Computed values

Q: What does SCAN give for a neutral vacant aluminum site (4-fold site) in BaAl4 (space group #139) (biaxial ε∥ = +1.5% on (001), 25 atoms/cell)?
A: The density of electronic states g(E) within roughly 0.4 eV on either side of the Fermi level is 0.296 states/eV per atom.

Task: estimate the DFT (LDA) result for CdNiO2 (space group #156).
Answer: net spin moment 0.47 Bohr magnetons per atom

Q: What does DFT-PBEsol give for a (001)-oriented scheelite-type RbTcO4 surface (space group #88) (6.5 Å thick)?
A: The calculated bandgap energy is 3.65 eV.

Q: What does DFT-PBEsol give for the (010) surface of PdPTe (space group Cm) (5.4 Å film) (remark: doubtful: it includes the strain energy of another functional's geometry)?
A: The surface energy is 0.80 J/m^2.

Q: What does DFT-PBEsol give for a (001)-oriented TiMoN2O2 surface (space group #12) (12.6 Å thick)?
A: The ionization energy is 6.43 eV.

Q: What does DFT (LDA) give for Nb2TiMoS8 (space group #6) (remark: doubtful: it includes the strain energy of another functional's geometry)?
A: The formation energy per atom is -1.04 eV atom⁻¹.

Q: What does DFT-PBEsol give for a (10-10)-oriented Sn3SeTe2 surface (space group #164) (3.8 Å thick)?
A: The surface energy is 0.55 J/m^2.

Q: What does MACE-MPA-0 (machine-learned potential) give for HfTa2Mo2C5 (space group #12)?
A: The G_VRH is 188.6 GPa, the aggregate Young's modulus Y (VRH) is 475.8 GPa, the Poisson's ratio (Hill) is 0.261, the polycrystalline longitudinal sound velocity is 7.043 km s⁻¹, the transverse wave speed cT in a polycrystalline solid is 4.003 km s⁻¹ and the θD from elastic constants is 592.5 K.

Q: What does DFT-r2SCAN give for Li4ZrPbO6 (space group C2) (remark: doubtful: it includes the strain energy of another functional's geometry)?
A: The ΔH_mix relative to Li2ZrO3 (C2/c) and Li2PbO3 (C2/c) is 16.44 meV per atom.

Task: estimate the DFT-r2SCAN result for Pt6Si3Ge (space group C2/m) (remark: doubtful: it includes the strain energy of another functional's geometry).
Answer: ΔH_mix relative to Pt3Ge2 (Cmcm) and Pt3Si2 (Cmcm) -5.765 meV per atom

Q: What does DFT (LDA) give for the (11-20) surface of PtCoO2 (space group R-3m) (4.2 Å film)?
A: The density of electronic states g(E) within roughly 0.2 eV on either side of the Fermi level is 1.021 states/eV per atom, the spin polarization near the Fermi level is -31.93 % and the maximum site-projected spin moment is 1.540 μ_B.

Task: estimate the DFT-PBEsol result for the (10-10) surface of wurtzite MgTe (space group P63mc) (11.9 Å film).
Answer: ionization energy 5.88 eV

Q: What does DFT-PBEsol give for LaAg (space group #221)?
A: The unit-cell edge length a is 3.751 Å, the mass density is 7.763 g/cc, the ⟨dNN⟩ is 3.249 Å and the average bond length from La to its 8 closest atoms is 3.249 Å.
As measured, LaAg (Pm-3m) has a = 3.78 Å (CsCl type, 298 K).

Q: What does Stillinger-Weber (force field) give for Hg2Zn8SeS5Te4 (space group #160) (remark: doubtful: the cell and its end members may not have kept one structure)?
A: The ΔH_mix relative to HgZn4Se3Te2 (R3m) and HgZn4S3Te2 (R3m) is 3.677 meV per atom.

Task: estimate the HSE06@PBE result for an isolated sheet of W2MoS6.
Answer: calculated largest eigenvalue gap in the neighborhood of the Fermi level 2.261 eV and calculated energy gap between occupied and unoccupied states 2.261 eV

Task: estimate the DFT-PBE result for Hg2ZnS2Se (space group #156) (remark: doubtful).
Answer: single-crystal elastic constant C44 16.66 GPa, Poisson's ratio (Hill) 0.351, polycrystalline longitudinal sound velocity 3.340 km s⁻¹, transverse wave speed cT in a polycrystalline solid 1.600 km s⁻¹ and θD from elastic constants 181.4 K